DFT results

crystal	symmetry	method	2p orbital population per C atom (occupied states)	DOS-weighted average of E − E_VBM over occupied C 2p states [eV]	1s orbital population per H atom (occupied states)	DOS-weighted average of E − E_VBM over occupied H 1s states [eV]	3p orbital population per P atom (occupied states)	DOS-weighted average of E − E_VBM over occupied P 3p states [eV]
C4H8Cl4NOP	P21/c	r²SCAN+rVV10	2.9	-4.84	0.7	-4.97	1.4	-5.54